DFT results

[r2SCAN molecular dynamics] 1L MoS2 + 8.6 H nm⁻², recoil ejection of H2S from the surface, kick along the outward normal to the group H2S as a whole, which has 1 S-Mo bond to the surface and whose S lies 0.66 Å below the highest atom, 1.40 nm² cell at 0 K (remark: not checked against measurements): outward kinetic energy left to the H2S once it has escaped (estimated after a recoil of 0.1942 eV) = 0.25 eV, outward kinetic energy left to the H2S once it has escaped (estimated after a recoil of 0.3237 eV) = 0.30 eV, outward kinetic energy left to the H2S once it has escaped (estimated after a recoil of 0.5395 eV) = 0.43 eV, outward kinetic energy left to the H2S once it has escaped (estimated after a recoil of 0.8992 eV) = 0.69 eV